Compound & Symmetry & System & Method & Result \\
\hline
LaGaTiO₅ & C2/c & - & r2SCAN & energy above hull 30 meV/atom; cohesive energy 6.33 eV/atom; density 5.47 g/cm³ \\
4H-BaMnO3 & P63/mmc & - & r²SCAN+U & calculated least direct gap 2.22 eV \\
BaMgCu₂ & R3̄m & - & r2SCAN & resistivity times mean free path along worst axis 21.0 ×10⁻¹⁶ Ω m² \\
MoNi2Rh & Pmmn & - & r2SCAN & interband ε2 (0.5 eV) 72; interband ε2 (0.75 eV) 56; interband ε2 (1 eV) 53; interband ε2 (1.25 eV) 54; interband ε2 (1.5 eV) 55; interband ε2 (2 eV) 50 \\
Ca₂PtZn₃Ge₄ & P4̄m2 & - & r2SCAN & calculated band gap 0.00 eV \\
Ba₃O₂Br & P2₁/m & - & r²SCAN+rVV10 & field gradient Vzz (Br) 2.40 ×10²¹ V/m²; field gradient's asymmetry (Br) 0.05; quadrupole coupling size (Br) 17.9 MHz; highest NQR line (Br) 8.95 MHz \\
Y4RuAu & C2/c & 99Ru Mössbauer spectrum & r2SCAN & isomer shift against Ru metal (Ru) 0.19 mm/s; quadrupole coupling (Ru) 1.09 mm/s; field gradient Vzz (Ru) 14.1 ×10²¹ V/m²; field gradient's asymmetry (Ru) 0.49 \\
AuGaBi₃ & Ima2 & - & r²SCAN+rVV10 & width of hyperbolic range 0.00 eV; mean interband ε2 from 800 to 2500 nm 69 \\
BaNi₂In & R3̄m & - & r2SCAN & interband ε2 (0.5 eV) 55; interband ε2 (0.75 eV) 17; interband ε2 (1 eV) 9.8; interband ε2 (1.25 eV) 12; interband ε2 (1.5 eV) 15; interband ε2 (2 eV) 13 \\
TaNbSb4 & Cm & - & r2SCAN & absorption of a small sphere in water (400 to 700 nm) 7.3 μm²/μm³; absorption of a small sphere in water (700 to 1350 nm) 2.8 μm²/μm³ \\
LaCr₄C₄ & I4/m & - & r2SCAN & nearest neighbours (Cr–C) 1.94 Å; nearest neighbours (La–C) 2.74 Å \\
K₂HgPu₃O₁₂ & P1̄ & - & r²SCAN+U & volume 17.5 Å³/atom \\